Computed values

[a collision-limit estimate on PBE0-D3(BJ)] gas-phase reaction Nb(SiMe3)F4 → NbF4 + SiMe3 (remark: not checked against measurements): upper limit of log10 k∞ (k∞ in s⁻¹) at 200 °C = -2.0, upper limit of log10 k∞ (k∞ in s⁻¹) at 300 °C = 1.7, upper limit of log10 k∞ (k∞ in s⁻¹) at 400 °C = 4.2
[optB88-vdW//rev-vdW-DF2] CH₃CCH₂* → CH₂CCH₂* + H* on the Si-terminated NiSi₂(111) surface (remark: not checked against measurements): surface reaction energy ΔE, each adsorbate in its own cell = 0.07 eV
[PBEsol] NbS in P6̄m2 (remark: not checked against measurements): spin-summed Fermi surface area = 38.5 Å⁻², v_F (Fermi-surface average) = 6.31 ×10⁵ m/s, density of states at the Fermi level = 0.627 states/(eV atom)
[HSE06] anatase TiO₂, oxygen-site nitrogen adjacent to a hydrogen interstitial (N_O–Hᵢ), charge +1, spin 1/2, about Cs symmetry, nucleus: O with 3 Ti at 1.94 to 1.96 Å, 2.9 Å from the atom with the most spin, mean of 2 alike (remark: this charge is never the stable one): p-orbital spin population in the atom's PAW sphere = 0.023 electrons
[RPBE//r2SCAN+rVV10] clean AlN(11-20), reaction Ga (adatom) + Al (top layer) → Ga (top layer) + Al (adatom) (an adatom's exchange into the top layer), 1.07 nm² cell (remark: not checked against measurements): reaction barrier = 2.63 eV, energy barrier of the reverse step = 0.79 eV
[transition-state theory on HSE06-D3(BJ)//r2SCAN+rVV10] amorphous Si₃N₄ surface with 4.3 NH₂ nm⁻² and 4.3 NH nm⁻², reaction [C11H19O2]* + MoCl5 → Cl* + [C11H19O2]MoCl4 at a full inhibitor layer of 2,2,6,6-tetramethyl-3,5-heptanedione (enol) (bound by Hthd + NH2* → C11H19O2* + NH3; 1.7 per nm²), 1.16 nm² supercell, gas pressure 10 Pa (remark: not checked against measurements; a structure isn't fully relaxed; from a constrained structure, not a true saddle; its edge-sharing tetrahedra may be unusually reactive; its electronic state is in doubt; one patch of a glass that a learned potential made; the slab has a lower form; with estimated vibrations): log10 of the rate constant from the adsorbed state in s⁻¹ at 400 °C = -28.1
[harmonic transition-state theory on RPBE//rev-vdW-DF2] reaction Ta(NH3)* → Ta* + NH3* on N-terminated ε-TaN(10-11): log10 of the rate constant of the forward reaction in s⁻¹ at 200 °C = -1.1, log10 of the rate constant of the forward reaction in s⁻¹ at 300 °C = 1.1, log10 of the rate constant of the forward reaction in s⁻¹ at 400 °C = 2.7, log10 k_b (s⁻¹ per site, unit coverages) at 300 °C = 2.7
[RPBE//rev-vdW-DF2] surface reaction C5H5* → cyclo[CCHCHCHCH]* + H* over Mo(110): transition-state energy relative to the adsorbed reactant = 0.78 eV
[r²SCAN] WC in P-6m2, slip by 1/3[2-1-10] on (01-10): length of the slip vector, b = 2.913 Å
[r2SCAN ΔSCF on r2SCAN+rVV10 geometries] surface of dried amorphous SiO₂, with exposed Si atoms under strain and 1.4 free OH per square nanometre, C atom (in C3H8N; bonded to 3 H and N) of reacted Zr(NEtMe)4 (split into C9H24N3Zr (on O and Si) and C3H8N (on Si)), at a coverage of 0.69/nm² (remark: not checked against measurements; one small patch, and a learned potential made the glass; the surface is metastable, as it has a lower form; other products may be lower): shift in carbon 1s binding energy from that of carbon bonded to 3 H and N in gaseous tetrakis(ethylmethylamino)zirconium = -0.52 eV, initial-state part of the C 1s shift (relative to C bonded to 3 H and N in gaseous Zr(NEtMe)4) = -0.08 eV, final-state (screening) part of the C 1s shift (relative to C bonded to 3 H and N in gaseous Zr(NEtMe)4) = -0.44 eV
[r2SCAN-D4//ωB97X-D3(BJ)] gaseous H2O2, name: hydrogen peroxide (remark: this method's mean absolute error is over its lab check's limit): ionization energy without geometry relaxation = 11.30 eV
[HSE06 on r2SCAN+rVV10 geometries] O–H⁺ bonded proton at the (010)-plane 180° domain wall in Pca2₁ orthorhombic ZrO₂, Pbca-like wall, tetragonal mode reversed, polar layers in registry, charge state +1, defect at (0.25, 0.25, 0.25) in the nonpolar parent cell, 4-fold coordinated O site, one defect per 54 Å² of wall, wall motion with O passing through the cation plane (remark: not checked against measurements): energy barrier for moving the defect-free domain wall over the same wall area = 0.768 eV
[ωB97M-V//ωB97X-D3(BJ)] gas-phase dissociation WCp2H2 → WCp2H + H (remark: not checked against measurements): BDE(0 K) = 3.07 eV
[RPBE ΔSCF on r2SCAN+rVV10 geometries] clean Ru(0001), surface Ru atom (bonded to 9 Ru, and to Co of the adsorbate; level with the adsorbate-free surface's top heavy atom; one of 3 alike) beside the adsorbed product of the step Co(C5H5)(CO)* → Co(C5H5)* + CO* (earlier: CoCp(CO)2 dissociates at its bond to CO), at a coverage of 0.99/nm² (remark: its lab check passed, but had no case like this; not fully relaxed in its magnetic state; may be in another magnetic state; the product may have lower forms): binding energy of the Ru 3d5/2 photoemission line (zero at the Fermi level, calibrated using one measured line) = 279.79 eV, Ru 3d5/2 relative binding energy (substrate line set to zero) = -0.20 eV
[HSE06] β-Ga₂O₃, oxygen-site nitrogen (N_O), O site surrounded by 3 Ga atoms averaging 1.91 Å away, m_tot(q = +2) = 1 μB, m_tot(q = +1) = 0 μB, q = +1 not in its ground-state configuration (remark: such energies were too low in their lab check): photon energy of vertical emission on electron capture at charge +2, if radiative = 0.47 eV, vertical photoionisation energy for electron release from charge state +1 = 3.95 eV
[r2SCAN-D4/SMD//B3LYP-D4 with no outer waters] ligand exchange reaction [Fe(H₂O)₆]²⁺ + C₆H₅N₃ → [Fe(C₆H₅N₃)(H₂O)₅]²⁺ + H₂O in water, ligand, in any protonation state: benzotriazole (remark: the same calculation in ωB97M-V/SMD missed its lab check; the method's mean absolute error on like measurements is 8.8 log units): log K for binding at 25 °C = 0.3
[r²SCAN] amorphous 1:3:6 indium-gallium-zinc oxide, Zn atom (neighbours O at 1.91, 1.94, 1.96 and 2.02 Å; nearest metal Zn at 2.91 Å; 3.95 Å from the defect) at interstitial H (charge 0; as H on metal; nearest metals Zn at 1.7 Å, Zn at 1.7 Å, Zn at 2.6 Å, Zn at 3.3 Å and Ga at 3.4 Å) (remark: a learned potential made the glass; the structure isn't a minimum in HSE06; this form is never the stable one in HSE06): s-channel spin population in the atom's projector augmented-wave sphere = -0.004 electrons, p-orbital spin population in the atom's PAW sphere = 0.000 electrons, net spin of d character in the atom's projector augmented-wave sphere = 0.019 electrons
[harmonic transition-state theory on RPBE//rev-vdW-DF2] the reaction WO2I2* → WO2I* + I* on Si-terminated tetragonal WSi2(112) (remark: the saddle is mainly another motion than the bond's breaking): log10 k_b (s⁻¹ per site, unit coverages) at 300 °C = -0.7, log10 of the reactive sticking coefficient at 300 °C = 0.0
[r2SCAN on HSE06 geometries] 4H-SiC in P63mc, interstitial C next to interstitial F, 4H polytype, charge -2, spin 1/2, about Cs symmetry, nucleus: F with 4 Si at 1.91 to 2.05 Å, part of the defect, 2.39 Å from the atom with the most spin (remark: in a test radical the isotropic part was over 25% off the all-electron value): isotropic ¹⁹F hyperfine coupling constant = -8.92 MHz, anisotropic hf coupling A_aniso of ¹⁹F (A∥ = A_iso + 2A_aniso) = 3.80 MHz
[scalar-relativistic ωB97M-V] neutral Ar atom interacting with a second neutral Ar atom in vacuum, lowest electronic state found, relative to the separated-atom limit (remark: the same calculation in r2SCAN missed its lab check on noble gases' repulsion below 80 eV): interaction energy at a separation of 2.8 Å = 0.229 eV, interaction energy at a separation of 3 Å = 0.091 eV, interaction energy at a separation of 3.25 Å = 0.020 eV
[RPBE on r2SCAN+rVV10 geometries] one Fe atom on free-standing graphene with a six-atom hole (one ring) whose 6 rim atoms are replaced by N (remark: the same calculation in r2SCAN+rVV10 missed its lab check): binding energy at the global-minimum site with respect to the free atom, positive if bound = 3.75 eV, energy change from an adatom on the pristine sheet to the most stable site = -3.77 eV
[r²SCAN] Si-substituted InAs (F-43m, 1.56% Si occupancy on the In site, 2.8×10²⁰ cm⁻³), periodic dopant array, charge state q = 0, cell fixed to the undoped r2SCAN+rVV10 lattice, no SOC (remark: the same calculation in HSE06 missed its lab check): calculated band gap change of the undoped host at the same electron concentration in a jellium background = -0.004 eV
[detailed balance with unit sticking on r2SCAN+rVV10//rev-vdW-DF2] C₂H₄ adsorbed on an aluminum-terminated γ-TiAl(110) slab (remark: the same calculation in rev-vdW-DF2 missed its lab check on binding energies; the slab's lower magnetic state isn't used): log10 k_des(200 °C) in s⁻¹ = 12.7, log10 k_des(300 °C) in s⁻¹ = 13.4, log10 k_des(400 °C) in s⁻¹ = 13.9
[PBEsol ΔSCF on r2SCAN+rVV10 geometries] bare NiSi(010), in the setting Pnma, whose b is the shortest axis, C atom (bonded to O and Co; one of 2 alike) of intact adsorbed Co(CO)3(NO), coverage 0.89 per nm² (remark: its lab check passed, but had no case like this; the thin slab distorts; the surface is metastable, as it has a lower form; partly dissociated, with a bond stretched by over 18%; a bond of the surface opens): binding energy of the C 1s photoemission line (zero at the Fermi level, calibrated using one measured line) = 286.40 eV